Calculated properties

1. amorphous gallium-zinc oxide (2:1 Ga:Zn), O atom (bonded to 1 Ga and 2 Zn; 3.74 Å from the defect) at an O vacancy (charge 0; the missing O was bonded to 2 Ga and 1 Zn; nearest metals Ga at 1.5 Å, Ga at 1.6 Å, Zn at 1.6 Å, Zn at 3.7 Å and Ga at 3.8 Å): r²SCAN (remark: such values missed their lab check; a learned potential made the glass) nuclear quadrupole coupling constant C_Q of ¹⁷O 6.47 MHz, quadrupolar asymmetry 0.56
2. α-Al2O3 (R-3c), Ga on Al's site next to Zr on Al's site, charge 0, spin 1/2, about C1 symmetry, nucleus: Ga with 6 O at 1.89 to 2.08 Å, part of the defect, 2.85 Å from the atom with the most spin: r2SCAN on HSE06 geometries (remark: this charge is never the stable one; the isotropic part lacks core polarization; in a test radical the isotropic part was over 25% off the all-electron value) ⁶⁹Ga isotropic hyperfine coupling -9.32 MHz, b(⁶⁹Ga) (axial hf term, A∥ = a + 2b) 0.96 MHz
3. amorphous In-Ga-Zn oxide (In:Ga:Zn = 10:1:1), Zn atom (bonded to 5 O; 3.36 Å from the defect) at interstitial H (charge +1; as a hydroxyl; nearest metals In at 2.5 Å, In at 2.6 Å, In at 2.6 Å, In at 2.7 Å and In at 3.2 Å): HSE06 on r2SCAN geometries (remark: such values missed their lab check; a learned potential made the glass) zinc-67 quadrupolar coupling C_Q -17.0 MHz
4. amorphous indium gallium zinc oxide with an atomic ratio of In:Ga:Zn = 1:4:1, O atom (bonded to 2 Ga and 1 Zn; 3.28 Å from the defect) at an O vacancy (charge +2; the missing O was bonded to 2 Ga and 1 Zn; nearest metals Zn at 2.0 Å, Ga at 2.4 Å, Ga at 3.0 Å, Zn at 3.5 Å and In at 3.6 Å): r²SCAN (remark: such values missed their lab check; a learned potential made the glass) nuclear quadrupole coupling constant C_Q of ¹⁷O 6.27 MHz, quadrupolar asymmetry 0.66
5. gas-phase reaction Ga(C2H5)F2 + HF → GaF3 + C2H6: CCSD(T)//ωB97X-D3(BJ) (remark: the same calculation in ωB97M-V missed its lab check on activation energies; its basis overbinds saddles with such heavy atoms, so the barrier is probably too low) activation enthalpy at 298 K relative to the separated reactants on the singlet surface 52.9 kJ/mol
6. bare (111)-oriented copper surface, surface Cu atom (bonded to 9 Cu, and to Al of the adsorbate; level with the adsorbate-free surface's top heavy atom) beside intact adsorbed AlH3(NMe3), adsorbate coverage of 1.14 per nm²: PBEsol ΔSCF on r2SCAN+rVV10 geometries (remark: its lab check passed, but had no case like this; at best metastable, as a reacted form is lower) Cu 2p3/2 core-level binding energy (CLBE, Fermi-level reference, aligned to one measured peak) 932.71 eV, ΔBE(Cu 2p3/2) vs. the substrate peak -0.10 eV
7. amorphous Ta2O5, reaction Ta-O + H2S → Ta-SH + H-O of one molecule with one Ta-O bond, at one 1.84 Å bond picked for a low transition state, with the attacked Ta bonded to 6 O, and the leaving O to 2 Ta at an angle of 141° to the bond: r2SCAN+rVV10 (remark: this method missed its lab check on reaction energies; a learned potential made the glass; other bonds change too; the search is unsure in glasses with a metal; the attacked bond doesn't fully break) E(product) − E(empty glass) − E(free molecule) 0.48 eV
8. calcium-doped wurtzite ZnS (25% of cation sites), zero stress, one Zn36Ca12S48 special quasirandom structure (SQS), single-domain: LDA (remark: not checked against measurements) piezoelectric coefficient e33 0.67 C/m², piezoelectric coefficient e31 -0.42 C/m², piezoelectric coefficient e15 -0.23 C/m², thin-film piezoelectric stress constant e31,f (clamped) -0.71 C/m²
9. CH3OH* → CH3O* + H* on Ir(211) already carrying 9.1 × 10¹⁴ CO/cm², surface cell area 1.09 nm²: RPBE//rev-vdW-DF2 (remark: the reactant is unbound in this method, so this means little) activation barrier relative to the adsorbed reactant 0.93 eV
10. hydroxylated α-cristobalite SiO2(101) (single silanols, 4.9 OH/nm²), band of the symmetric C-H stretch of CH3 bonded to C (3 modes per cell) at the reacting site after the step O-H* + Hf(OEt)4 → O-Hf(OEt)3* + EtOH, cell area 1.6 nm²: rev-vdW-DF2 (remark: such values missed their lab check in r2SCAN+rVV10; the product may have lower forms) intensity-weighted mean harmonic frequency 2934 cm-1
11. Ge(001)-(2×1), bare except at the reaction site, reaction Al(CH3)2* → AlCH3* + CH3* (decomposition of an adsorbed fragment; the group's CH3 moves to a surface Ge atom that is three or more bonds from its site, and its Al atom bonds to a surface Ge atom that is two bonds from its site) at the two atoms of one dimer (Ge-Al(CH3)2 and Ge-CH3), 2.56 nm² surface cell: r2SCAN+rVV10 (remark: this method missed its lab check on barriers; a state with two lone dangling bonds may have a lower, spin-polarized form) activation energy 0.53 eV, ΔE‡_rev 0.74 eV
12. an N vacancy with added F near the interface of pseudomorphic Al0.25Ga0.75N on GaN(0001), 1.0 Å into the Al0.25Ga0.75N from interface 1, the Ga face, (0001), of GaN against Al0.25Ga0.75N: HISS (remark: one site in one model; shallow levels aren't counted) charge state with minimum formation energy at the GaN VBM 2 e, charge state with the lowest formation energy for EF at the CBM of GaN 0.00 e